First-principles data

- CH3CH2O adsorbed on Ru(0001) precovered with 2.9 CH2CHCH2 per nm², 1.02 nm² cell: RPBE//rev-vdW-DF2 (remark: the same calculation in rev-vdW-DF2 missed its lab check on clean surfaces) ΔEf (vs. CH4(g), H2O(g), H2(g)) 2.21 eV, adsorption energy penalty vs. the clean surface (positive = weaker binding) 0.37 eV
- Al(CH3)2/Al-terminated RuAl(100) with an F precoverage of 14.9 nm⁻², 1.07 nm² surface supercell: r2SCAN+rVV10//rev-vdW-DF2 (remark: the same calculation in rev-vdW-DF2 missed its lab check on clean surfaces; the surface itself rearranges) formation energy relative to Al(s), CH4(g) and H2(g) -1.07 eV
- SiH2CH3 adsorbed on Si-terminated IrSi(011) (axes b < a < c) precovered with 5.1 F per nm², 1.57 nm² cell: rev-vdW-DF2 (remark: this method missed its lab check on clean surfaces) ΔEf (vs. CH4(g), SiH4(g), H2(g)) -1.52 eV, adsorption energy penalty vs. the clean surface (positive = weaker binding) -0.19 eV
- interstitial O in amorphous Ga-Zn oxide (Ga:Zn = 5:1), at a site where it rests at charge 0 as a peroxide ion, with O bonded to Ga at 1.98 Å, Zn at 2.02 Å, and O bonded to Ga at 1.89 Å, Zn at 2.06 Å, Fermi level at the conduction band minimum, against ½O2: DD-PBE0 (remark: a learned potential made the glass; not checked against measurements, and a related check on crystals missed; a single hole may be bound too weakly; one site in one model) energy required to form the defect in charge state -1 -0.83 eV